formula & system & theory & remark & result \\
\hline
aqueous acid attack by H$_{3}$O⁺ on cluster-modeled TiO$_{2}$ (Ti(OH)$_{3}$-OTi(OH)$_{3}$) with hydrolytic Ti-O bond rupture & no further explicit waters, etchant at 1 mol/L, hydrolysis & LC-ωPBE-D3(BJ)/SMD//B3LYP-D4 & this method missed its lab check; the metal has fewer neighbors than in many solids, so may react far more easily than its film; the metal may hold too few waters; with so few waters the barrier may be far off; ωB97M-V's barriers on metals are below measured ones; forms with a further bridge, which can be much lower, were left out & activation free energy at 25 °C (largest rise from the reactants or any earlier minimum) 48.2 kJ mol⁻¹; common logarithm of the transition-state theory (TST) rate per bond per second in 1 molar etchant at 25 °C 4.4 \\
cleavage, in aqueous solution, of the Si-N bond of the cluster Si(NH$_{2}$)$_{2}$(OH)-NHSiH$_{3}$ (representing silicon nitride) by NH$_{2}$OH acting through its O atom & microsolvated by 3 additional waters, etchant at 1 mol L⁻¹, second alternative to the lowest-energy path found, associative mechanism & r2SCAN-D4/SMD//B3LYP-D4 & this method missed its lab check; rough, as a constrained structure stands in for a saddle; ωB97M-V's Si-N barriers are far below those from measured etch rates & activation free energy at 25 °C (largest rise from the reactants or any earlier minimum) 67.1 kJ mol⁻¹ \\
aqueous cleavage of the Si-O bond of Si(OSi(OH)3)F2-OSi(OH)3 (a cluster model of SiO2) by acid hydrolysis with H3O⁺ & 3 additional explicit water molecules, 1 M etchant, associative pathway, not the lowest path found & LC-ωPBE-D3(BJ)/SMD//B3LYP-D4 & this method missed its lab check; probably too high, as the hydronium must stay beside the bond & activation free energy at 25 °C (largest rise from the reactants or any earlier minimum) 78.1 kJ mol⁻¹ \\
aqueous cleavage of the Si-O bond of Si(C(CH3)3)(CH3)2-OSiH3 (a cluster model of a silylated oxide or low-k film) by acid hydrolysis with H3O⁺ & with 3 extra water molecules treated explicitly, 1 mol L⁻¹ etchant, direct pathway involving no adduct & ωB97M-V/C-PCM//B3LYP-D4 & this method missed its lab check; probably too high, as the hydronium must stay beside the bond & activation free energy at 25 °C (largest rise from the reactants or any earlier minimum) 112.4 kJ mol⁻¹; common logarithm of the transition-state theory (TST) rate per bond per second in 1 molar etchant at 25 °C -6.9 \\
cleavage of the Si-N bond in Si(NH$_{2}$)(OH)$_{2}$-NH$_{2}$ (Si3N4 cluster model) by aqueous F⁻ in the presence of NH$_{4}$⁺ & microsolvated by 3 additional H2O, c(preassociated etchant) = 1 mol/L, competing associative path, not the lowest path found & ωB97M-V/C-PCM//B3LYP-D4 & this method missed its lab check; ωB97M-V's Si-N barriers are far below those from measured etch rates & activation free energy at 25 °C (largest rise from the reactants or any earlier minimum) 57.9 kJ mol⁻¹ \\